Calculated properties

- hexacoordinate site on the (01-12) face of GaF3, reaction Ga(OCH3)* + F* + CH3OH(g) → Ga(OCH3)2* + HF(g) at a top Ga atom (originally bonded to 6 F), 2.01 nm² surface cell: HSE06-D3(BJ)//r2SCAN+rVV10 (remark: not checked against measurements; a state may be metastable) ligand uptake energy (negative = exothermic) -0.03 eV
- α-AlF3(01-12), five-coordinated site, reaction Al* + DME(g) → Al(DME)* (DME = 1,2-dimethoxyethane) at a top Al atom (originally bonded to 5 F), 1.92 nm² surface cell: HSE06-D3(BJ)//r2SCAN+rVV10 (remark: not checked against measurements) ligand uptake energy (negative = exothermic) -2.38 eV
- CoCl2(10-14) with one added CoCl2 unit, reaction Co* + Cl* + HBr(g) → CoBr* + HCl(g) at the added Co atom (originally bonded to 4 Cl), 1.49 nm² cell: rev-vdW-DF2//r2SCAN+rVV10 (remark: not checked against measurements) ligand uptake energy (negative = exothermic) -0.15 eV